- CdHgSSe [R3m], (11-20)-oriented surface, 8.6 Å thick: PBE theoretical electronic band gap 1.0 eV
- CoFe [C2/m], (100)-oriented surface, 4.2 Å thick: PW91 theoretical electronic band gap 0.0 eV [expt.: bulk CoFe (phase not stated): band gap = 0 eV (metallic, no gap)]